formula; space group; case; theory; mean distance to the nearest neighbour [Å]; distance between the film's outermost nuclei [Å]; shortest distance between two atoms [Å]
Ta2RuAl3; P63/mmc; (10-10) surface, 13.3-Å-thick slab; DFT-r2SCAN; 2.614; 12.15; 2.464
TiNiCu2; P4/nmm; (101) surface, 8.8-Å-thick slab; DFT-r2SCAN; 2.431; 7.768; 2.350